Simulation summary

r2SCAN+rVV10 predicts that SeO2 in P42/mbc has a net moment of 0.00 μB/atom.
r2SCAN+rVV10 predicts that MgZnNiPtS4 in Pmm2, no. 25 has a net moment of 0.00 μB/atom.
r2SCAN+U predicts that CaCoO2 in P63mc has a largest atomic moment of 2.41 μB, a magnetisation of 0.00 T and a lead of parallel spins over the best other order of -5 meV per magnetic atom.
r2SCAN predicts that ScTi3N5 in Pbam, no. 55 has an energy of formation of -1.75 eV/atom.
r2SCAN+rVV10 gives MnCoAsF in P4mm, no. 99 an energy of formation of -1.19 eV/atom.
r2SCAN predicts that CeSm2Ru2 (021) in C2/c, no. 15 has a surface energy of 0.98 J/m2.
r2SCAN predicts that Gd2Mg2O5 in P-3m1, no. 164 has a largest atomic moment of 6.81 μB, a magnetisation of 0.00 T and a lead of parallel spins over the best other order of -4.5 meV per magnetic atom.
r2SCAN predicts that Sr2TaWO6 in I4/m, no. 87 has an energy of formation of -2.88 eV/atom.
HSE06 gives Hf2N2S in Immm, no. 71 an energy of formation of -1.84 eV/atom.
r2SCAN gives LaNiB in P21/c an energy of formation of -0.42 eV/atom.
r2SCAN+U predicts that Cu2FeCrO4 in P2/m has a density of 5.54 g/cm³.
r2SCAN+rVV10 gives NaSr6BiPo6Te2 in Fm-3m, no. 225 a density of 6.19 g/cm³, an energy above competing phases of 19 meV/atom and a cohesive energy of 3.67 eV/atom.
r2SCAN predicts that MgFe2Ni3Sb3 in Imm2, no. 44 has a density of 7.29 g/cm³, an energy above competing phases of 59 meV/atom, a cohesive energy of 3.83 eV/atom and a states at Fermi level of 0.47 per eV per atom.
r2SCAN+U predicts that NiGeRuO5 in P-1, no. 2 has a density of 6.36 g/cm³ and an energy above competing phases of 137 meV/atom.
r2SCAN+rVV10 gives the (101) surface of In2BiSb in P2/m a work function of 4.68 eV.
r2SCAN+rVV10 predicts that TiSeF8 in Pna21, no. 33 has a density of 3.29 g/cm³, an energy above competing phases of -3 meV/atom and a cohesive energy of 4.22 eV/atom.
r2SCAN predicts that InMo3F12 in P21/c, no. 14 has an energy of formation of -2.66 eV/atom.
r2SCAN predicts that MnCo3 (331) in Fm-3m, no. 225 has a work function of 4.45 eV.
r2SCAN+U gives MnVO3 in Cc a density of 4.92 g/cm³ and an energy above competing phases of 63 meV/atom.
DD-r2SCANH with spin-orbit coupling predicts that G-La2Si2O7 has an excess of the least direct gap over the band gap by DD-r2SCANH of 0.07 eV.
r2SCAN+rVV10 predicts that CuAuTa2Se5 in P21/m, no. 11 has a volume of 21.2 Å³/atom.
r2SCAN predicts that CrTiO4 in Cmmm, no. 65 has a density of 4.54 g/cm³, an energy above competing phases of 53 meV/atom, a cohesive energy of 5.96 eV/atom and a states at Fermi level of 0.13 per eV per atom.
r2SCAN gives MnFe6Ga6 in Immm a largest atomic moment of 3.86 μB, a magnetisation of 1.11 T, a size of the spin polarisation at Fermi level of 37 % and a lead of parallel spins over the best other order of 54 meV per magnetic atom.
r2SCAN+U gives FeMoF6 in Imma, no. 74 an energy of formation of -2.69 eV/atom.